Simulation summary

Compound & Symmetry & System & Method & Remark & Result \\
\hline
MoOCl3(ads) → MoOCl2(ads) + Cl(ads) on tetragonal MoSi2(110) (Mo/Si termination) & - & - & optB88-vdW//rev-vdW-DF2 & the same calculation in rev-vdW-DF2 missed its lab check & E_a from the adsorbed reactant 0.34 eV; transition-state energy relative to the gas-phase reactant -4.23 eV \\
Si(111), with one H on each top Si atom & - & etch step (*Si)2SiF2 + HF(g) → (*Si)SiF3 + *SiH (HF breaking the Si-Si back bond; once the site has reacted with 1 HF), 1.15 nm² cell & ωB97M-V//r2SCAN+rVV10 & not checked against measurements & E_ads of the reactant prior to reaction (more negative = stronger binding) -0.25 eV; ΔE_rxn (separated reactants → product) -1.30 eV \\
the gas-phase ligand exchange Ni(CH2CHCH2)2 + Si2H6 → NiH(CH2CHCH2) + CH2CHCH2SiH2SiH3 & - & - & CCSD(T)//ωB97X-D3(BJ) & not checked against measurements; a large T1 diagnostic & heat of reaction ΔH at 298 K 158.4 kJ mol⁻¹ \\
gaseous WCl3 & - & name: tungsten trichloride & B2GP-PLYP-D3(BJ)//ωB97X-D3(BJ) & not checked against measurements; a ground state's spin is unsure & IE_ad 8.13 eV \\
loss of one N atom from N(OH) to give OH in the gas phase & - & - & r2SCAN-D4//ωB97X-D3(BJ) & not checked against measurements & dissociation energy at 0 K 3.19 eV \\
B-substituted wurtzite Al0.75Sc0.25N (8.33% cation-site substitution) & - & (0001) layer biaxially strained by -1%, one Al32Sc12B4N48 quasirandom cell, no configurational averaging & r2SCAN+rVV10 & this method missed its lab check & electromechanical coupling factor kt² 12.2 % \\
amorphous In-Zn oxide (In:Zn = 1:5) & - & O atom (bonded to 1 In and 3 Zn; 2.39 Å from the defect) at an O vacancy (charge +2; the missing O was bonded to 4 Zn; nearest metals Zn at 1.9 Å, Zn at 2.3 Å, Zn at 2.3 Å, Zn at 2.6 Å and Zn at 3.1 Å) & LAK on r2SCAN geometries & such values missed their lab check; a learned potential made the glass & ¹⁷O quadrupolar coupling constant C_Q 1.38 MHz \\
gas-phase reaction SiMe3(NHSiMe3) → SiMe2(NHSiMe3) + Me & - & - & a collision-limit estimate on PBE0-D3(BJ) & not checked against measurements & maximum possible log10 k∞ at 200 °C, k∞ in s⁻¹ -22.0; maximum possible log10 k∞ at 300 °C, k∞ in s⁻¹ -14.9; maximum possible log10 k∞ at 400 °C, k∞ in s⁻¹ -9.9 \\
gas-phase reaction Hf(NH2)2(NMe2)2 → Hf(NH2)(NMe2)2 + NH2 & - & - & CCSD(T)//PBE0-D3(BJ) & not checked against measurements & BDE at 298 K 439.2 kJ mol⁻¹ \\
m-HfO2(-111) chlorinated to 9.2 Cl per nm² & - & reaction Hf* + 4 Cl* + 2 CH3CN(g) → Hf vacancy + HfCl4(CH3CN)2(g) at a top Hf atom (originally bonded to 4 O and 3 Cl), periodic surface cell, 1.31 nm² in area & rev-vdW-DF2//r2SCAN+rVV10 & not checked against measurements; includes the strain of a crowded layer; may include a rearrangement of the surface & energy change of the overall reaction per etched atom -0.43 eV \\
Mo/Mo(110), single adatom at a close-packed step with alternating Mo and Zn edge atoms & - & - & transition-state theory on PBEsol with r2SCAN+rVV10's prefactor & the same calculation in r2SCAN+rVV10 missed its lab check on barriers; the adatom is metastable, as it's lower once it enters or rearranges the surface; the added element's arrangement is assumed & single-path rate of terrace migration by hopping at 25 °C 61 s⁻¹; single-path rate of terrace migration by hopping at 100 °C 7900 s⁻¹; single-path rate of terrace migration by hopping at 250 °C 2e+06 s⁻¹; single-path rate of terrace migration by hopping at 400 °C 4.3e+07 s⁻¹ \\
a-InGaZnO (In:Ga:Zn = 1:1:2) & - & Zn atom (bonded to 4 O; to 5 O without the defect; 2.42 Å from the defect) at interstitial H (charge -1; as a hydroxyl; nearest metals Zn at 2.4 Å, Zn at 2.4 Å, Zn at 2.5 Å, Ga at 2.8 Å and In at 3.0 Å) & LAK on r2SCAN geometries & such values missed their lab check; a learned potential made the glass; it may ionize in a larger cell; metals trap two of the electrons, and in HSE06 such forms are almost never as stable as charge +1 & C_Q(⁶⁷Zn) 20.5 MHz \\
TiN(111), with a full layer of O in the places of the next N, and H on one O in three, carrying the product of O-H* + RuCp2 → O-Ru(C5H5)* + CpH & - & reaction Ru(C5H5)* + H2 → RuH* + CpH, 0.93 nm² cell & rev-vdW-DF2//r2SCAN+rVV10 & not checked against measurements & reaction energy including product desorption, relative to the separated reactants 3.06 eV; annealed-surface reaction energy, separated reactants to separated products 2.53 eV \\
surface reaction between WOCl4* and AlH2* giving WOCl3* and AlH2Cl* on tungsten (110) & - & - & RPBE//rev-vdW-DF2 & this method puts whole depositions too far uphill & Δ_rE for separately adsorbed species -1.73 eV \\
intermediate in the gas-phase exchange of ligands between InCl3 and AlH(CH3)2 to give InHCl2 and Al(CH3)2Cl & - & singlet, both breaking and forming bonds present & ωB97X-D3(BJ) & - & entropy relative to the separated reactants at 298 K and 1 bar -162.8 J/(mol K); r(In–Al) for the extra bond linking the two reactants 2.95 Å; Mayer bond order (MBO) of the additional In–Al bond linking the reactants 0.17; overall charge on the first reactant's atoms by Hirshfeld (stockholder) partitioning -0.05 e \\
second intermediate in the aqueous cleavage of the Si-O bond of Si(OSiH3)2(CH3)-OSiH3 (a cluster model of a low-k organosilicate) by HF with H3PO4 & - & 3 further explicit waters, etchant at 1 mol/L, its parts already together, associative path; at this point: adduct & ωB97M-V/SMD//B3LYP-D4 & - & Wiberg bond index of the Si–O bond to the leaving group 0.29; charge of the central Si in Knizia's intrinsic atomic orbital scheme 1.82 e; IAO atomic charge on the departing O atom -0.84 e; Si–F Wiberg index for the newly created bond 0.51 \\
zinc-blende indium(III) arsenide & No. 216 & P interstitial & DD-RSH-CAM & a lower state may be missing; this method missed its lab check & most positive thermodynamically stable charge state 1 e; q_min (lowest stable charge state) 0.00 e \\
clean Si(001)-2×1 with its top two layers of Ge & - & reaction SiH2Cl2(g) → SiHCl2* + H* (dissociative adsorption) at the two atoms of one dimer (bare Ge and bare Ge), slab model with a 2.36 nm² lateral cell & r2SCAN+rVV10 & - & new Si-Ge bond length in the product 2.36 Å; new H-Ge bond length in the product 1.54 Å \\
wurtzite AlN & P63mc & B on Al's site next to a vacancy of Al, charge 0, spin 3/2, about C1 symmetry, nucleus: Al with 4 N at 1.86 to 1.91 Å, 5.28 Å from the atom with the most spin & r2SCAN on HSE06 geometries & the sign means little, as η is near 1 & ²⁷Al quadrupolar coupling constant -2.79 MHz \\
elementary step CF3C(O)CC(CF3)O* + * → CF2C(O)CC(CF3)O* + F* on Cu(111) & - & - & r2SCAN+rVV10//rev-vdW-DF2 & not checked against measurements & Δ_rE for separately adsorbed species 0.36 eV \\
gas-phase oxidative addition Ir(acac)(cod) + H2O → IrH(acac)(cod)(OH) & - & acac: acetylacetonate, cod: 1,5-cyclooctadiene & r2SCAN-D4//ωB97X-D3(BJ) & the same calculation in ωB97M-V missed its lab check on activation energies & H(TS) − H(separated reactants) at 298 K on the singlet (S = 0) surface 113.4 kJ mol⁻¹ \\
amorphous Ta2O5 with 4.7×10¹⁴ OH/cm² & - & reaction C3H9OSi* + H* → C3H10OSi at a full inhibitor layer of (dimethylamino)trimethylsilane (bound by SiMe3(NMe2) + H* → SiC3H9* + C2H7N; 3.9 per nm²), 1.27 nm² of surface per supercell & transition-state theory on r2SCAN+rVV10 & this method missed its lab check on layers' densities and losses; one patch of a glass that a learned potential made; the loss may only thin the layer; the slab has a lower form & log₁₀ of the net reaction rate per surface site (s⁻¹) at 150 °C, side reactions ignored -0.4; log₁₀ of the net reaction rate per surface site (s⁻¹) at 250 °C, side reactions ignored 2.1; log₁₀ of the net reaction rate per surface site (s⁻¹) at 350 °C, side reactions ignored 3.8; log₁₀ of the net reaction rate per surface site (s⁻¹) at 450 °C, side reactions ignored 5.0 \\
free-standing 2H-WTe2 monolayer with an Te interstitial inside the layer & - & - & r2SCAN+rVV10 & the same atoms are lower as another defect; such values missed their lab check & (+/0) charge transition level above the VBM 0.35 eV; (+/0) charge transition level below the CBM 0.83 eV; defect level ε(+1/0) with respect to the vacuum level -4.53 eV; (0/-) charge transition level above the VBM 1.14 eV; (0/-) charge transition level below the CBM 0.03 eV; defect level ε(0/-1) with respect to the vacuum level -3.73 eV \\
gas-phase dissociative ionization e⁻ + Rh(hfac)(CO)2 → Rh(hfac)(CO) + CO⁺ + 2 e⁻ & - & hfac: hexafluoroacetylacetonato & PBE0-D3(BJ)//ωB97X-D3(BJ) & not checked against measurements & minimum energy thermochemically required for the reaction at 0 K 16.30 eV \\